| Crystal | Space group | Functional | Remark | Alloy formation enthalpy from the Pnma parent compounds LaScO<sub>3</sub> and LaYO<sub>3</sub> [meV per atom] |
|---|---|---|---|---|
| triclinic La<sub>4</sub>YSc<sub>3</sub>O<sub>12</sub> | P-1, No. 2 | r²SCAN | doubtful: it includes the strain energy of another functional's geometry | 12.14 |